DFT results

S1 Se3 Sn3 Zn1 (R3m, rhombohedral)
functional: LDA
enthalpy of formation: -0.4 eV/atom

C1 In2 La1 Ru2 (P4/mmm, tetragonal)
functional: PBEsol
enthalpy of formation: -0.2 eV/atom

Ga1 O2 Se1 Y1 (P4mm, tetragonal)
functional: HSE06
enthalpy of formation: -2.4 eV/atom

As1 Bi1 Sr3 (Pmmn, orthorhombic)
functional: HSE06
enthalpy of formation: -1.2 eV/atom

ZrMo2N3 (P4/nmm)
functional: r2SCAN+SOC
enthalpy of formation: -0.8 eV/atom

Rh2 Ru4 Ta1 Ti1 (P4/mmm, tetragonal)
functional: PBEsol
enthalpy of formation: -0.3 eV/atom

Ba2 O6 Sr1 Zn3 (C2, monoclinic)
functional: vdW-DF-cx
enthalpy of formation: -2.3 eV/atom

Al5 Ga1 P5 Sb1 (P3m1, trigonal)
functional: HSE06
remark: doubtful: it includes the strain energy of another functional's geometry
enthalpy of formation: -0.6 eV/atom

C3 Sc2 Zr4 (C2/m, monoclinic)
functional: r2SCAN+rVV10
enthalpy of formation: -0.7 eV/atom

Al2 As1 B2 Bi3 (C2, monoclinic)
functional: r2SCAN
enthalpy of formation: 0.3 eV/atom

Ca2 Se3 Sn1 (P3̄m1, trigonal)
functional: PBEsol
enthalpy of formation: -1.5 eV/atom

C1 Mo3 N1 Ru1 (Imm2, orthorhombic)
functional: SCAN
remark: doubtful: it includes the strain energy of another functional's geometry
enthalpy of formation: 0.0 eV/atom

As3 Be4 P1 Ra2 (Amm2, orthorhombic)
functional: PET-MAD-S 1.6 (machine-learned potential)
enthalpy of formation: -0.7 eV/atom

Bi1 Ga1 O3 (Cm, monoclinic)
functional: r2SCAN
enthalpy of formation: -1.7 eV/atom

S1 Te7 W4 (P3m1, trigonal)
functional: PET-MAD-S 1.6 (machine-learned potential)
remark: doubtful: it includes the strain energy of another functional's geometry
enthalpy of formation: -0.1 eV/atom

HfAgZnIn (P4mm)
functional: PBEsol
enthalpy of formation: -0.2 eV/atom